At the HSE06@PBE level, Al3P2As (space group C222) shows a calculated bandgap energy of 2.03 eV.
As measured, YN (Fm-3m) has a band gap of 1.5 eV. According to WC, rock-salt YN (space group Fm-3m) (remark: doubtful: the gap is so narrow that the bands may be crossed or inverted) has a calculated bandgap energy of 0.13 eV.
When Ga0.5In0.5Sb (alloy, F-43m) is measured, the band gap is 0.43 eV. According to RPBE+D3, CuAu-ordered InGaSb2 (space group P-4m2) has a calculated bandgap energy of 0.00 eV.
At the HSE06 level, CuCr2S2Te2 (space group Cm) shows a calculated bandgap energy of 0.00 eV.
At the PBE+D3(BJ) level, InSb3SeTe5 (space group Cm) shows a calculated bandgap energy of 0.00 eV.
At the PBEsol level, Cs2AgScCl6 (space group P4/mmm) (+0.75% biaxial strain in the (001) plane) shows a calculated bandgap energy of 0.00 eV.
At the PBE level, Fe3RhCo2 (space group Pmma) (uniaxial [001] strain of -0.8%) shows a calculated bandgap energy of 0.00 eV.
At the GW (G0W0@PBEsol) level, ScInN2 (space group P4/mmm) (at 3 GPa) shows a calculated bandgap energy of 1.09 eV.
At the HSE06@PBE level, ordered Sn0.5Si0.5C (space group P3m1) (in the PbSiC2 lattice) shows a calculated bandgap energy of 1.92 eV.
At the AM05 level, an ultrathin sheet of ordered SiAs0.5P0.5 (under an in-plane biaxial strain of +1%) shows a calculated bandgap energy of 1.70 eV.
At the LDA level, CaCu5-type GdCo5 shows a calculated bandgap energy of 0.00 eV.
According to LDA, TiV3Co4Si4 (space group Pm) (uniaxial [100] strain of +0.8%) has a calculated bandgap energy of 0.00 eV.